* SnAgF6 [P-1]: r2SCAN+rVV10 shear modulus 15 GPa, modulus of elasticity in tension 39 GPa
* Cu2BaO4 [Imma]: r2SCAN+U shear modulus 26 GPa, modulus of elasticity in tension 70 GPa
* CuMg2AlTe4 [Pc]: r2SCAN+rVV10 net spin moment 0.00 μ_B/atom
* CrN2 [P63/mmc], (20-21) surface, no spin: r²SCAN surface formation energy 2.93 J m⁻²
* Nd2O3 [R-3c], ion: H, by: interstitial, directions: 3: a learned potential (on structures that it relaxed and DFT didn't) MLIP hydrogen interstitial migration energy for three-dimensional diffusion 0.56 eV
* Y2Si3O9 [P63/mcm]: r²SCAN bulk modulus B_0 138 GPa
* Mn6ScGe6 [P6/mmm]: r²SCAN E_form -0.29 eV per atom
* Bi5La3O12(321) [I-43m]: r²SCAN (remark: may be polar) surface formation energy 0.80 J m⁻²
* YLaSeS [R3m]: GGA-PBEsol bulk modulus B_0 85 GPa
* Mg2Zr3Sb3N [P63/mcm]: r²SCAN net spin moment 0.00 μ_B/atom
* AlBe3CuO5 [R3m]: r²SCAN bulk modulus B_0 208 GPa
* GaCr8Te16 [P3m1]: r2SCAN+rVV10 volume 26.8 Å³ per atom